{"formula": "SnTiSSe3", "sg": "P3m1", "xc": "r2SCAN+D3(BJ)", "formation energy [eV per atom]": -0.89}
{"formula": "KSc2FeO6", "sg": "R-3", "xc": "r2SCAN", "formation energy [eV per atom]": -2.50}
{"formula": "Mo2IrRu5Al4", "sg": "I4/mmm", "xc": "PBEsol", "formation energy [eV per atom]": -0.51}
{"formula": "Ba2RhCu2", "sg": "R-3m", "xc": "SOGGA", "formation energy [eV per atom]": -0.03}
{"formula": "ZnTl2SnSb4", "sg": "I-42m", "xc": "MACE-MPA-0 (machine-learned potential)", "formation energy [eV per atom]": 0.05}
{"formula": "Rh10NiPt", "sg": "I4/mmm", "xc": "vdW-DF2", "formation energy [eV per atom]": 0.00}
{"formula": "Sc2RuAgC", "sg": "P4/mmm", "xc": "HSE06", "remark": "doubtful: it includes the strain energy of another functional's geometry", "formation energy [eV per atom]": -0.51}
{"formula": "Au2Cu2SnBi", "sg": "I4mm", "xc": "r2SCAN+rVV10", "formation energy [eV per atom]": 0.00}
{"formula": "BaMgPd2In2", "sg": "P-3m1", "xc": "r2SCAN-L", "formation energy [eV per atom]": -0.59}
{"formula": "In2PAs", "sg": "R3m", "xc": "PBEsol", "formation energy [eV per atom]": -0.19}
{"formula": "Pt2IrSi3", "sg": "P4/mmm", "xc": "LDA", "formation energy [eV per atom]": -0.28}
{"formula": "MoTaNbAl9", "sg": "Fmm2", "xc": "PBEsol", "formation energy [eV per atom]": -0.34}